DFT results

formula; space group; case; method; calculated electronic gap between occupied and empty levels [eV]
InLaSr; P6_3/mmc; La(In)^0 center, simulation box of 36 atoms; r2SCAN+rVV10; 0.000